MEAM (force field) run on Mn2FeCo (space group Pmmm), +0.5% biaxial strain in the (001) plane (remark: doubtful: it relaxed to a cell whose proportions differ from the given one's by over 8%) finished: energy relative to the unstrained structure = 0.549 meV atom⁻¹, average in-plane stress (tensile positive) = 1.482 GPa
DFT-r2SCAN run on PbCdSeTe (space group R3m, No. 160), -1.6% uniaxial strain along [0001] finished: energy relative to the unstrained structure = 1.083 meV atom⁻¹, tension-positive uniaxial stress = -0.751 GPa
PET-MAD-S 1.6 (machine-learned potential) run on Sr2ZrSnO6 (space group I4/m), +2.25% biaxial strain in the (001) plane finished: energy relative to the unstrained structure = 11.98 meV atom⁻¹, average in-plane stress (tensile positive) = 6.118 GPa
GFN1-xTB (tight binding) run on Si2GeSn (space group Pmm2, No. 25), +3% biaxial strain in the (001) plane, other dimensions held finished: energy relative to the unstrained structure = 21.48 meV atom⁻¹, average in-plane stress (tensile positive) = 4.294 GPa